{"formula": "one H2 molecule on free-standing graphene with a four-atom hole (one C and its three neighbours)", "xc": "HSE06-D3(BJ) on r2SCAN+rVV10 geometries", "remark": "r2SCAN+rVV10 missed its lab check on the few such cases measured", "physical adsorption energy (negative = energetically favorable) [eV]": -0.060}
{"formula": "one Kr atom on free-standing monolayer h-BN with a 13-atom hole (the three rings about one B) whose 9 rim atoms each carry one H", "xc": "HSE06-D3(BJ) on r2SCAN+rVV10 geometries", "remark": "r2SCAN+rVV10 missed its lab check on the few such cases measured", "physical adsorption energy (negative = energetically favorable) [eV]": -0.183}
{"formula": "bare AlAs(110)", "case": "reaction P2(g) → P2* (adsorption of a growth species), lateral cell size 1.36 nm²", "xc": "rev-vdW-DF2//r2SCAN+rVV10", "remark": "not checked against measurements", "adsorption energy, negative when bound [eV]": -1.16}
{"formula": "clean InAs(001)-β2(2×4)", "case": "reaction P2(g) → P2* (adsorption of a growth species), 2.96 nm² cell", "xc": "rev-vdW-DF2//r2SCAN+rVV10", "remark": "not checked against measurements", "adsorption energy (negative values indicate binding) [eV]": -0.92}
{"formula": "one Ne atom on free-standing monolayer 1H-MoS2 with two neighbouring S vacancies in the upper face", "xc": "r2SCAN+rVV10", "remark": "r2SCAN+rVV10 missed its lab check on the few such cases measured", "upper-side physisorption binding energy, negative if binding is favourable [eV]": -0.083}
{"formula": "one HF molecule on free-standing monolayer h-BN with a triangular 16-atom hole (ten B and six N) whose 12 rim atoms are replaced by O", "case": "relaxed defect with distinct sides, one designated upper", "xc": "rev-vdW-DF2 on r2SCAN+rVV10 geometries", "remark": "r2SCAN+rVV10 missed its lab check on the few such cases measured", "upper-side physisorption binding energy, negative if binding is favourable [eV]": -0.370, "adsorption energy (in its physisorption well on the way out below, negative if bound) [eV]": -0.300}
{"formula": "clean InSb (110)", "case": "reaction GaCl(g) → GaCl* (adsorption of a growth species), lateral cell area of 1.80 nm²", "xc": "HSE06-D3(BJ)//r2SCAN+rVV10", "remark": "not checked against measurements", "adsorption energy (negative values indicate binding) [eV]": -1.35}
{"formula": "one N2 molecule on free-standing monolayer 1H-MoS2 with a vacancy of one Mo and all its six S neighbours", "xc": "RPBE-D3(0) on r2SCAN+rVV10 geometries", "remark": "r2SCAN+rVV10 missed its lab check on the few such cases measured; the molecule can also react with the sheet", "physical adsorption energy (negative = energetically favorable) [eV]": -0.142}